First-principles data

Within ωB97M-V/SMD//B3LYP-D4 with no outer waters, [TiCl3(OH)(H2O)2]⁻ in aqueous solution (octahedral, doublet) is found to have an IAO charge on Ti of 1.16 e, a mean q_IAO per Cl ligand of -0.67 e, an average net charge per water ligand from IAO population analysis of 0.14 e, an IAO partial charge of the OH ligand of -0.43 e, an IAO partial charge of the most positively charged hydrogen atom of 0.428 e and a spin population ρs(Ti) of 0.97.